First-principles data

TiZnPt10P2 [I4/mmm]; optPBE-vdW; computed energy gap: 0.00 eV
thallium fluoride (TlF) [#63]; M05-2X; computed energy gap: 5.06 eV
MoIrNi [P21/m], -1% biaxial strain in the (001) plane; HSE06 hybrid DFT; computed energy gap: 0.00 eV
cesium lead mercury chloride (Cs<sub>2</sub>PbHgCl<sub>6</sub>) [#225], -1.2% [111] uniaxial strain; TASK; computed energy gap: 2.15 eV
SrZnS<sub>2</sub>O<sub>8</sub> [#147]; DFT-LDA; computed energy gap: 5.14 eV
niobium hafnium oxide (Nb<sub>3</sub>HfO<sub>8</sub>) [#47], at the lattice parameters of Nb<sub>3</sub>VO<sub>8</sub>; DFT-LDA; computed energy gap: 0.00 eV
vanadium platinum telluride (VPt<sub>2</sub>Te<sub>6</sub>) [#164]; PBEsol+SOC; computed energy gap: 0.00 eV
calcium tin oxide (Ca<sub>2</sub>SnO<sub>4</sub>) [#55]; HSEsol; computed energy gap: 4.41 eV [expt.: band gap = 5.05 eV]